Calculated properties

| Compound | Symmetry | Case | Theory | Remark | Result |
|---|---|---|---|---|---|
| α-Al₂O₃ | #167 | tantalum in an interstitial position (Taᵢ), charge +3, atom: O with 2 Al at 1.80 to 1.82 Å and 1 Ta at 1.90 Å, 1.9 Å from the defect | DFT (r2SCAN) | - | Bader charge of O (ground state) -1.43 e; change in the Bader charge of O (from the perfect crystal) 0.24 e |
| pair of neutral Li and Y atoms in vacuum | - | zero of energy at infinitely separated atoms, lowest electronic state obtained | scalar-relativistic CCSD(T) | not checked against measurements | interaction energy (2 Å apart) 0.922 eV; interaction energy (2.2 Å apart) 0.328 eV; interaction energy (2.4 Å apart) -0.007 eV |
| gas-phase dissociative ionization e⁻ + NiCp(OH) → Ni(OH) + Cp⁺ + 2 e⁻ | - | - | r²SCAN-D4//ωB97X-D3(BJ) | not checked against measurements | thermochemical threshold energy at 0 K 11.87 eV |
| Ru(0001) fully covered with fcc-site H | - | O atom (in HO4Ru; bonded to Ru, and to 3 Ru of the surface) of reacted RuO4 (turned into HO4Ru (with H from the slab, on Ru)), adsorbate coverage of 0.99 per nm² | r²SCAN ΔSCF on r²SCAN+rVV10 geometries | not checked against measurements; other products may be lower | core-level O 1s binding-energy shift (relative to O bonded to Ru in gaseous RuO4, after adding the adsorbate-free surface's work function) -3.54 eV; initial-state part of the O 1s shift (relative to O bonded to Ru in gaseous RuO4, after adding the adsorbate-free surface's work function) -0.44 eV; final-state (screening) part of the O 1s shift (relative to O bonded to Ru in gaseous RuO4, after adding the adsorbate-free surface's work function) -3.10 eV |
| H₂O at the H-terminated 4H-SiC(0001) surface, one H atom per topmost Si | - | coverage 1.02 × 10¹⁴ cm⁻², molecular state | r²SCAN+rVV10 | - | shortest nonbonded distance from adsorbate H to surface H 2.04 Å; largest change in O-H bond length on adsorption 0.002 Å |
| GaAs | - | hydrogen replacing arsenic (H_As), 1E20 defects/cm3 of charge -2, H shifted off its lattice site (interstitial-like, adjacent vacancy), phonon scattering by carriers not included | HSE06 (partly with r²SCAN force constants) + T-matrix and Boltzmann transport | the same calculation in r2SCAN missed its lab check on dopants that give free carriers; the defect's scattering is probably a little low; may not be converged in the phonon mesh; from a small supercell, whose images affect the defect strongly; rough, as an atom is too loosely held to be harmonic | lattice thermal conductivity at 200 K 10.9 W/(m K); lattice thermal conductivity at 400 K 8.60 W/(m K); lattice thermal conductivity at 600 K 7.10 W/(m K) |
| OH-terminated amorphous InGaZnO₄ (6.9 OH nm⁻²) | - | Si atom (in C6H18N3Si; bonded to 3 N, and to O of the surface) of reacted SiH(NMe2)3 (split into C6H18N3Si (on O) and H (on Ga)), adsorbate coverage of 0.86 per nm² | r²SCAN+rVV10 | one small patch, and a learned potential made the glass; the surface is metastable, as it has a lower form; other products may be lower | shortest bond length Si-N 1.70 Å; longest bond length Si-N 1.76 Å; bond length Si-O (to the surface) 1.65 Å; height above the adsorbate-free surface's top heavy atom 1.1 Å |
| *H₂O + *O → 2 *OH over CoSi(100) (Co/Si-terminated) | - | - | harmonic transition-state theory on rev-vdW-DF2 | this method missed its lab check on barriers; a lower minimum lies just before the saddle | log10 of the forward rate constant in s⁻¹ (200 °C, per site at unit coverages) 12.8; log10 of the forward rate constant in s⁻¹ (300 °C, per site at unit coverages) 12.6; log10 of the forward rate constant in s⁻¹ (400 °C, per site at unit coverages) 12.5 |
| bare TiN(100) | - | ordered monolayer of the phosphonic acid C12H11O3P (R-PO(OH)2 → RPO3H* + ½ H2, R = biphenyl-4-yl), 4.48 molecules per nm², 2 per cell | rev-vdW-DF2 | this kind of calculation missed its lab check | monolayer thickness (from the uncoated surface's top atom to the molecules', not counting H) 10.7 Å |
| surface reaction HCOOH_ads → CHOH_ads + O_ads on Mo(110) with 5.3 × 10¹⁴ cm⁻² of preadsorbed Br | - | slab area 1.12 × 10⁻¹⁴ cm² per cell | rev-vdW-DF2 | this method missed its lab check on clean surfaces' barriers; the layer rearranges into a higher form than its reference, and a lower one may exist; an adsorbed state may be short-lived; the barrier may be too high, as the path starts above the reactants' lowest state | reverse activation barrier from the separately adsorbed products 1.21 eV |
| gaseous Ru(NMe2) | - | name: (dimethylamido)ruthenium | r²SCAN-D4//ωB97X-D3(BJ) | the doublet is spin-contaminated, so the true gap may differ much | electronic energy of the doublet relative to the quartet 0.37 eV |
| SiHBr3 adsorbed on Si-terminated TaSi2(10-12) | - | - | optB88-vdW//rev-vdW-DF2 | the same calculation in rev-vdW-DF2 missed its lab check on binding energies | harmonic free energy of adsorption at 10 Pa (200 °C) 0.67 eV; harmonic free energy of adsorption at 10 Pa (300 °C) 0.93 eV; harmonic free energy of adsorption at 10 Pa (400 °C) 1.18 eV |
| a-In–Ga–Zn–O with cation ratio In:Ga:Zn = 5:1:3 | - | In atom (bonded to 5 O; 3.27 Å from the defect) at interstitial H (charge +1; as a hydroxyl; nearest metals Zn at 2.6 Å, In at 2.8 Å, Zn at 2.8 Å, In at 2.9 Å and Ga at 3.0 Å) | LAK on r²SCAN geometries | such values missed their lab check, which had only other elements; a learned potential made the glass; includes a lasting rearrangement of the glass | quadrupole coupling C_Q of ¹¹⁵In -147 MHz |
| gas-phase dissociative electron attachment e⁻ + Zn(CH2SiMe3)Cl → ZnCl + CH2SiMe3⁻ | - | - | PBE0-D3(BJ)//ωB97X-D3(BJ) | not checked against measurements | thermochemical threshold energy at 0 K 2.42 eV |
| a-In–Ga–Zn–O with cation ratio In:Ga:Zn = 2:1:3 | - | Zn atom (bonded to 4 O; 1.99 Å from the defect) at an O vacancy (charge 0; the missing O was bonded to 1 In, 1 Ga and 2 Zn; nearest metals Ga at 1.7 Å, In at 1.9 Å, Zn at 2.0 Å, Zn at 2.6 Å and Ga at 2.8 Å) | DFT (r2SCAN) | such values missed their lab check; a learned potential made the glass; it may ionize in a larger cell | quadrupole coupling C_Q of ⁶⁷Zn 29.0 MHz; field-gradient asymmetry η 0.01 |
| gas-phase reaction MoCl2(OH)3 → MoCl(OH)3 + Cl | - | - | PBE0-D3(BJ) | - | Mo-Cl distance to the leaving ligand in the reactant 2.407 Å; total Wiberg-Mayer bond order to the leaving ligand 0.58; relaxed force constant of the bond that breaks 124 N/m; Bader charge on the leaving ligand in the reactant -0.63 e; electronic dissociation energy to unrelaxed fragments 351 kJ/mol |